DFT results

[HSE] Lu15InZr16O56 [C2]: calculated band gap with spin-orbit coupling = 5.61 eV
[r²SCAN+rVV10] Zr3Zn5 [Cmcm]: volume = 17.2 Å³ per atom
[r²SCAN+U] CaO₃₂Sr₃V₁₂ [C2/m] (remark: the magnetic order is undecided): largest atomic moment = 0.77 μB, magnetisation = 0.07 T, lead of parallel spins over the best other order = 0.0 meV per magnetic atom
[r²SCAN] GeSc₂Te₄ [C2/m]: density = 5.33 g/cm³, energy above competing phases = 49 meV/atom, cohesive energy = 4.00 eV/atom
[r²SCANh] Zn8In7Al8SbO32 [C2/m]: formation energy = -2.22 eV per atom
[r²SCAN] Pt₃Te₂ [R32]: magnetic moment = 0.00 μB per atom
[r²SCAN+U] spinel MnO₄Rh₂, species: O2: energy given off on taking up O2 = 2.78 eV per molecule, mass that the first step takes up as O2 = 7.4 %
[r²SCAN] SiTe₃₁Zr₃₂ [Cm]: shear modulus = 49 GPa, Young's modulus = 125 GPa
[r²SCAN] Ga₂OY₄ [I4/mmm], (112) surface plane: surface energy = 1.10 J/m²
[r²SCAN+D4] Li2C2N8·2H2O [P-1]: volume = 9.9 Å³ per atom
[r²SCAN] La4Pb2C [I4/mmm]: magnetic moment = 0.00 μB per atom
[r²SCAN] CeCuP₂Zn [P3m1]: shear modulus = 43 GPa, Young's modulus = 110 GPa